First-principles data

nickel monosilicide (NiSi) (space group Pnma), Si randomly substituted for Ni, defect-to-lattice-site ratio 3.1:100, corresponding to 6% of the nickel positions
functional: DFT (PBEsol)
remark: a cell changed shape, which a film might not allow
typical distance from Ni to the nearest Ni: 2.61 Å
typical distance from Ni to the nearest Si: 2.27 Å
typical distance from Si to the nearest Si: 2.61 Å

Cl2 adsorbed on bare NiAl(110), coverage 1.08 per nm², reacted: split into 2 × Cl (on Al and Ni), 1 Cl-Cl bond opened
functional: r2SCAN+rVV10
nonlocal dispersion term of the adsorption energy: -0.27 eV

Mg-Zr co-doped wurtzite AlN with 8.33% Mg and 8.33% Zr on the cation sites, zero pressure, one Al40Mg4Zr4N48 SQS
functional: r2SCAN meta-GGA
static permittivity perpendicular to c (at fixed strain): 8.62
static permittivity along c (at fixed strain): 11.17

gaseous Ta(NtBu)H(NMe2)2
functional: PBE0-D3(BJ)
dipole moment: 2.67 D
HOMO energy: -6.44 eV
calculated HOMO-LUMO gap: 6.09 eV
zero-point energy: 778.5 kJ/mol
standard entropy at 298 K: 573 J/(mol K)
harmonic wavenumber of the strongest infrared band: 2989 cm-1

nickel (Ni) (space group Fm-3m), solute element Ag at the (111)-oriented free surface, stepped (332) slab, no reconstruction, step type: B (close-packed, triangular microfacet), terrace width: 11.3 Å, coverage: 1 Ag per 7.3 Å of step, adatom site: terrace hcp
functional: DFT (PBEsol)
magnetic moment of Ag: 0.0 μB

single Co adatom on Ru(0001), with a quarter layer of O in hcp hollows (2×2), non-reacted adsorption configuration
functional: r2SCAN+rVV10
remark: this method missed its lab check; the slab's magnetism may be an artefact
binding energy against the free atom (positive if bound): 3.43 eV

indium gallium zinc oxide (InGaZnO4) (space group P2/m), lithium on the zinc site complexed with a gallium-on-zinc antisite, cations ordered, energetically most favourable configuration at each charge
functional: HSEsol
remark: not checked against measurements
relaxation volume (charge 0): -4.3 Å³
slope of the formation energy with tensile biaxial strain in the (001) plane (charge 0): 34 meV/%
slope of the formation energy with tensile strain under uniaxial stress along [100] (charge 0): 13 meV/%

thermal ALD of Mo on Mo(110) from MoI4, then (CH3)2NNH2, doses: 10 Pa for 2 s then 100 Pa for 10 s, with 5 s purges
functional: a mean-field microkinetic model on rev-vdW-DF2 (worse than guessing on published processes)
remark: this model missed its lab check; saturation is unsure, as dense layers rebuild the surface; by-products leave only because the model's crowding weakens their binding; unlimited, CVD-like growth from an endless supply of gas, with solid C favoured; the outcome rests on a by-product's vapour pressure, which is very unsure
net Mo growth per cycle (400 °C): 53 atoms/nm²

Al2La (space group Fd-3m), lanthanum interstitial, forcing a single Al atom off its regular site
functional: r2SCAN + defect scattering theory
remark: not checked against measurements; less reliable, as a host atom has left its site
residual resistivity in the dilute limit: 82.3 μΩ cm per at.%

Ce-doped antipolar orthorhombic Pbca ZrO2 with 6.25% of the cation sites occupied by Ce, lattice-matched to the polar phase's (111) plane under -2% biaxial strain, own minimum-energy orientation, cation disorder from a single Zr30Ce2O64 SQS
functional: HSE06 on r2SCAN+rVV10 geometries
remark: not checked against measurements
highest filled level relative to the polar Pca21 film's (aligned at the anions): -0.13 eV
lowest empty level relative to the polar Pca21 film's (aligned at the anions): 0.05 eV

Y-doped wurtzite AlN with Y on 4.17% of cation sites, zero pressure, one Al46Y2N48 SQS
functional: r2SCAN+rVV10
static permittivity perpendicular to c (at fixed strain): 8.12
static permittivity along c (at fixed strain): 9.63

aqueous oxidation of the Si-Si bond of SiH-Si under the dimer of a nine-atom cage cut from Si(100) and capped with H (a cluster model of silicon) by H2O2, multistep oxidation in 1 M etchant with 3 extra explicit solvent waters
functional: LC-ωPBE-D3(BJ)/SMD//B3LYP-D4
remark: this method missed its lab check; the change with temperature is unreliable
log10 of the Eyring rate per bond in s⁻¹ (80 °C, 1 mol/L of etchant): -11.8

gas-phase reaction BH3 → BH + H2
functional: transition-state theory on ωB97M-V
remark: not checked against measurements
log10 of the high-pressure rate constant in s⁻¹ (200 °C): -24.9
log10 of the high-pressure rate constant in s⁻¹ (300 °C): -17.9
log10 of the high-pressure rate constant in s⁻¹ (400 °C): -13.0

an extra In atom in amorphous Si3N4, charge +1, mean over cells
functional: r2SCAN meta-GGA
remark: not checked against measurements; a learned potential made the glass; the guest binds to a flaw of the glass in some cells; charge or spin leaves the guest in some cells; a lower path may be missing
barrier to migrate 10 Å from its lowest site: 5.40 eV

Se + Br system (two neutral atoms in free space), lowest-lying state found, central collision (b = 0), energy in the centre-of-mass frame
functional: scalar-relativistic LDA
remark: not checked against measurements
distance of closest approach (at 1 eV): 1.753 Å
distance of closest approach (at 3 eV): 1.689 Å
distance of closest approach (at 10 eV): 1.547 Å
distance of closest approach (at 30 eV): 1.349 Å
distance of closest approach (at 100 eV): 1.081 Å
distance of closest approach (at 300 eV): 0.831 Å

gaseous [CuF]2, name: copper monofluoride dimer
functional: PBE0-D3(BJ)//ωB97X-D3(BJ)
remark: the double hybrid and the other functionals disagree
vertical ionization energy: 9.21 eV

a-InGaZnO (In:Ga:Zn = 3:1:1), O atom (neighbours Ga at 1.84 Å (which has 5 O), Zn at 1.97 Å (5 O), In at 2.17 Å (6 O), In at 2.20 Å (4 O); 3.68 Å from the defect) at an O vacancy holding one H (charge -1; as H on metal; the missing O was bonded to 3 In; nearest metals In at 1.8 Å, In at 1.9 Å, In at 2.1 Å, Ga at 3.5 Å and In at 3.7 Å)
functional: r2SCAN meta-GGA
remark: not checked against measurements; a learned potential made the glass; it may ionize in a larger cell; metals trap two of the electrons, and in HSE06 such forms are almost never as stable as charge +1; without the cell's charged background, about 0.2 eV higher per unit of positive charge; with the core hole its sign may differ
initial-state O 1s binding-energy shift (relative to its element's mean in the defect-free film): -0.09 eV
initial-state O 1s binding-energy shift (relative to the same atom without the defect): -0.53 eV

β-Si3N4(0001) with 6.0 OH and 6.0 NH per nm², etch step (*N)2(*NH)Si(OH) + HF(g) → (*N)2(*NH)SiF + H2O(g) (HF replacing OH, with a neighbouring group of the surface as the proton's relay), 1.50 nm² cell
functional: r2SCAN+rVV10
remark: the surface is metastable, as it has a lower form
change in the cell's outward dipole (after the step, with any gaseous product gone, from the surface before the step): 0.04 e Å

InF3 (01-12), reaction In* + 3 F* + 3 Ga(NMe2)3(g) → In vacancy + In(NMe2)3(g) + 3 GaF(NMe2)2(g) at a top In atom (originally bonded to 6 F), 1.17 nm² slab cell
functional: rev-vdW-DF2//r2SCAN+rVV10
remark: r2SCAN+rVV10 missed its lab check on which materials etch
overall reaction energy per atom removed: 3.84 eV

RhCl adsorbed on CN-precovered Rh(111) with 2.0 CN per nm², slab cell with a surface area of 1.01 nm²
functional: RPBE//rev-vdW-DF2
remark: the same calculation in rev-vdW-DF2 missed its lab check on clean surfaces
formation energy (against Rh(s), HCl(g) and H2(g)): -0.64 eV
change in adsorption energy from the clean surface (positive if weaker): -1.18 eV

rock-salt LaSb (space group Fm-3m), r2SCAN structure
functional: r2SCAN meta-GGA
remark: without dispersion, so weakly bound layers or chains may lie too far apart; its Fermi surface is small, so slight doping could change this greatly
mean Fermi velocity: 3.93 ×10⁵ m/s

gaseous Ru(CO)(N2)⁺, quartet, cation of: carbonyl(dinitrogen)ruthenium
functional: ωB97X-D3(BJ)
Ru-C distance: 1.979 Å
Ru-N distance (center to ligand): 2.142 Å
C-Ru-N angle: 180 degrees

Σ55 (756)[11-2] symmetric tilt grain boundary in bcc W
functional: r2SCAN meta-GGA
shortest W-W distance: 2.42 Å

NF3 adsorbed on silicon (100)-(2×1) terminated with one H per dimer atom, adsorbed without dissociation, 0.85/nm²
functional: ωB97M-V//r2SCAN+rVV10
remark: not checked against measurements; at best metastable, as a reacted form is lower in r2SCAN+rVV10
adsorption energy (negative if bound): -0.17 eV

monoclinic P21/c Hf0.5Zr0.5O2 doped with 6.25% Si on the cation sites, lattice-matched to the polar phase's (111) plane under +2% biaxial strain, own minimum-energy orientation, cation disorder from a single Hf15Zr15Si2O64 SQS
functional: HSE06 on r2SCAN+rVV10 geometries
remark: not checked against measurements
calculated band gap (counting any defect levels): 5.46 eV

a-InGaZnO (In:Ga:Zn = 3:1:2), O atom (bonded to 2 In and 1 Ga; 3.34 Å from the defect) at an O vacancy holding one H (charge -1; as H on metal; the missing O was bonded to 2 In and 2 Zn; nearest metals In at 1.3 Å, In at 1.7 Å, In at 2.8 Å, Zn at 3.8 Å and Ga at 3.8 Å)
functional: LAK on r2SCAN geometries
remark: such values missed their lab check; a learned potential made the glass; metals trap two of the electrons, and in HSE06 such forms are almost never as stable as charge +1
quadrupole coupling C_Q of ¹⁷O: 4.51 MHz

the third intermediate in the aqueous cleavage of the Si-N bond of SiF3-NHSiH3 (a cluster model of silicon nitride) by HF with acetic acid, 3 further explicit waters, etchant at 1 mol/L, its parts already together, associative path; at this point: adduct
functional: ωB97M-V/SMD//B3LYP-D4
Si-N Wiberg bond order (bond to the leaving group): 0.43
intrinsic atomic orbital charge on the central Si: 1.98 e
intrinsic atomic orbital charge on the leaving N: -0.94 e
Si-O Wiberg bond order (new bond): 0.42

a-InGaZnO (In:Ga:Zn = 5:1:6), In atom (bonded to 5 O; 3.66 Å from the defect) at an O vacancy (charge +2; the missing O was bonded to 2 In and 2 Zn; nearest metals In at 2.5 Å, Zn at 2.6 Å, Zn at 2.6 Å, Zn at 2.6 Å and In at 2.7 Å)
functional: r2SCAN meta-GGA
remark: such values missed their lab check, which had only other elements; a learned potential made the glass
quadrupole coupling C_Q of ¹¹⁵In: 150 MHz
field-gradient asymmetry η: 0.42

CaAuBi (space group P63mc), r2SCAN structure
functional: r2SCAN+SOC
remark: without dispersion, so weakly bound layers or chains may lie too far apart; its Fermi surface is small, so slight doping could change this greatly
ballistic conductance per area (across the (0001) plane): 0.0346 ×10¹⁵ S/m²
ballistic conductance per area (across the (10-10) plane): 0.0479 ×10¹⁵ S/m²
ballistic conductance per area (across the (11-20) plane): 0.0484 ×10¹⁵ S/m²
ballistic conductance per area (across the (10-11) plane): 0.0456 ×10¹⁵ S/m²

the reaction 20/3 Al3Sc(s) + Sc(acac)3(g) → 5 Al4C3(s) + 2 Sc2O3(s) + 11/3 ScH2(s) + 41/6 H2(g), acac: acetylacetonate
functional: RPBE//rev-vdW-DF2
remark: this method missed its lab check, putting depositions too far uphill
electronic reaction energy: -10.64 eV
reaction free energy with each gas at 1 bar (200 °C): -14.64 eV
reaction free energy with each gas at 1 bar (300 °C): -14.93 eV
reaction free energy with each gas at 1 bar (400 °C): -15.25 eV

gas-phase dissociation TiCl3(NMe2) → TiCl3 + NMe2
functional: B2GP-PLYP-D3(BJ)//ωB97X-D3(BJ)
remark: not checked against measurements
bond dissociation energy at 0 K: 3.39 eV

the gas-phase dissociative ionization e⁻ + ZrCl3Br → ZrCl2Br + Cl⁺ + 2 e⁻
functional: r2SCAN-D4//ωB97X-D3(BJ)
remark: not checked against measurements
thermochemical threshold energy at 0 K: 17.97 eV